First-principles data

[optB88-vdW] Sn2Pb3Se5S (space group C2/m) (remark: doubtful: it includes the strain energy of another functional's geometry): energy relative to the composition-weighted average of Sn5Se5S and Pb5Se5S in their C2/m forms = -26.04 meV/atom
[optB88-vdW] Sn4PbSe5S (space group C2/m) (remark: doubtful: it includes the strain energy of another functional's geometry): energy relative to the composition-weighted average of Sn5Se5S and Pb5Se5S in their C2/m forms = -11.04 meV/atom